[r²SCAN with a full core hole] amorphous In-Ga-Zn oxide (In:Ga:Zn = 1:3:6), O atom (neighbours Ga at 1.94 Å (which has 4 O), Zn at 2.00 Å (5 O), Zn at 2.03 Å (4 O), In at 2.17 Å (5 O); 2.52 Å from the defect) at an O vacancy (charge +2; the missing O was bonded to 1 In, 1 Ga and 2 Zn; nearest metals Ga at 2.2 Å, Zn at 2.2 Å, Zn at 2.3 Å, In at 2.5 Å and Zn at 2.9 Å), 1 eV broadening, energy scale calibrated to ZnO's measured peak (remark: such values missed their lab check; a learned potential made the glass): onset energy of the oxygen K-edge NEXAFS spectrum at the 0.25 Mb level = 532.36 eV, intensity-weighted mean energy of the O K-edge absorption (528–548 eV) = 538.46 eV, oxygen K-edge absorption peak energy (1st of 3 peaks) = 533.9 eV, energy position of oxygen K-edge XANES peak 2 of 3 = 535.2 eV, oxygen K-edge NEXAFS peak position (3rd peak out of 3) = 543.4 eV
[HSE06 on r²SCAN geometries] amorphous oxide with a metal composition of In:Ga:Zn = 1:3:2, O atom (bonded to 2 Ga and 1 Zn; to 2 Ga and 2 Zn without the defect; 2.25 Å from the defect) at an O vacancy holding one H (charge -1; as H on metal; the missing O was bonded to 2 Ga and 2 Zn; nearest metals Ga at 1.8 Å, Zn at 2.2 Å, Ga at 2.4 Å, Zn at 3.3 Å and Ga at 3.6 Å) (remark: such values missed their lab check; a learned potential made the glass; metals trap two of the electrons, and in HSE06 such forms are almost never as stable as charge +1): nuclear quadrupole coupling constant C_Q of ¹⁷O = 5.93 MHz
[HSE06 on r²SCAN geometries] indium zinc oxide (amorphous, 5 In per 1 Zn), O atom (bonded to 3 In; to 4 In without the defect; 2.38 Å from the defect) at an O vacancy (charge +2; the missing O was bonded to 4 In; nearest metals In at 2.1 Å, In at 2.4 Å, In at 2.6 Å, In at 3.1 Å and In at 3.1 Å) (remark: such values missed their lab check; a learned potential made the glass): nuclear quadrupole coupling constant C_Q of ¹⁷O = 5.92 MHz
[rev-vdW-DF2] Si(110) with a full monolayer of H in on-top sites, band of the symmetric Si-C stretch of CH3 bonded to Si (one mode per cell) at the reacting site after the step Si-H* + SiMe3(NMe2) → Si-SiMe3* + HNMe2, 1.3 nm² per periodic cell (remark: not checked against measurements; the product may have lower forms): integrated IR absorption intensity per cell, polarised along the surface normal = 5.6 km/mol
[harmonic transition-state theory on r²SCAN+rVV10//rev-vdW-DF2] reaction Ta(NH3)Cp(CO)3* → TaCp(CO)3* + NH3* on N-terminated ε-TaN(10-11) (remark: the same calculation in rev-vdW-DF2 missed its lab check on barriers): log10 of the forward rate constant in s⁻¹ at 200 °C = 10.6, log10 of the forward rate constant in s⁻¹ at 300 °C = 11.4, log10 of the forward rate constant in s⁻¹ at 400 °C = 12.0, log10(k_rev/s⁻¹) at 300 °C, per site at unit coverages = -4.1
[DFT-r2SCAN] gallium zinc oxide (amorphous, 1 Ga per 5 Zn), Zn atom (bonded to 4 O; 3.44 Å from the defect) at an O vacancy with one H 2.3 Å away (charge -1; as H on metal; the missing O was bonded to 2 Ga and 1 Zn; the metals nearest to the vacant site are Ga at 1.6 Å, Ga at 1.8 Å, Zn at 2.5 Å, Zn at 2.9 Å and Zn at 3.3 Å) (remark: such values missed their lab check; a learned potential made the glass; metals trap two of the electrons, and in HSE06 such forms are almost never as stable as charge +1): nuclear quadrupole coupling constant C_Q of ⁶⁷Zn = -16.9 MHz, asymmetry parameter of the nuclear quadrupole interaction = 0.84
[transition-state theory with Eckart tunneling on PBE0-D3(BJ)//ωB97X-D3(BJ)] gas-phase formation of AlBrCl2 and HCl from AlCl3 and HBr by protonolysis (remark: the same calculation in ωB97M-V missed its lab check on rates; overstated, as the saddle lies below the reactants): log10(k∞/cm³ molecule⁻¹ s⁻¹) at 100 °C = -9.9, log10(k∞/cm³ molecule⁻¹ s⁻¹) at 200 °C = -10.4, log10(k∞/cm³ molecule⁻¹ s⁻¹) at 300 °C = -10.8, log10(k∞/cm³ molecule⁻¹ s⁻¹) at 400 °C = -11.0
[r²SCAN on HSE06 geometries] ZnO, S_O-S_O, charge +1, spin 1/2, about Cs symmetry, nucleus: Zn with 3 O at 1.94 to 1.95 Å and 1 S at 2.28 Å, 2.28 Å from the atom with the most spin, mean of 2 alike (remark: this charge is never the stable one; the isotropic part lacks core polarization): ⁶⁷Zn Fermi contact parameter a = -7.26 MHz, ⁶⁷Zn dipolar hyperfine coupling T (A∥ = a_iso + 2T) = -0.86 MHz